Simulation summary

SrMg5N2Sb2 in I4/mmm | N12 | bulk modulus B 73 GPa
hexagonal Ni₂ScSi in P6₃/mmc | PET-OMat-S (machine-learned potential) | bulk modulus B 138 GPa
monoclinic RhBa₄AsBrCl in P2/m | PET-MAD-S 1.6 (machine-learned potential) | bulk modulus B 28 GPa
cubic PtCo₃Si₈ in Pm3̄m | HISS | bulk modulus B 213 GPa
trigonal InAg₂LaO₄ in P3̄m1 | SevenNet-0 (machine-learned potential) | bulk modulus B 84 GPa
orthorhombic InZn₃Zr₂ in Pmm2 | HSE06 | bulk modulus B 105 GPa
Cu2MnGeS2Te2 in Fmm2 | SevenNet-l3i5 (machine-learned potential) | bulk modulus B 63 GPa
TiSi2Se6 in P-31m | vdW-DF2 | bulk modulus B 60 GPa
rhombohedral Al₃PdSc₂ in R3̄m | MACE-MPA-0 (machine-learned potential) | bulk modulus B 103 GPa
Hg6Se4TeS in Cm | r2SCAN | bulk modulus B 48 GPa
cubic Zn₂AgSc in F4̄3m | PBEsol | bulk modulus B 98 GPa
Mg6SeSTe4 in C2/m | PET-OMAD-S (machine-learned potential) | bulk modulus B 53 GPa
NbPt3 in P4/mmm | PBEsol | bulk modulus B 265 GPa
trigonal Zn₂Fe₂Ge in P3̄m1 | PBEsol | bulk modulus B 117 GPa
orthorhombic Ca₂RbCl₅ in Immm | LDA | bulk modulus B 34 GPa
orthorhombic ordered In₀.₂Ga₀.₈As in Imm2 | PET-OMat-S (machine-learned potential) | bulk modulus B 57 GPa